Computed values

Compound  System  Theory  Electronic density of states near the Fermi level (within about 0.2 eV) [states/eV per atom]  Largest local spin magnetic moment μ_spin [μ_B]
CoFe  thin (110)-oriented layer, film thickness ~10 Å  GGA-PBE  0.660  2.885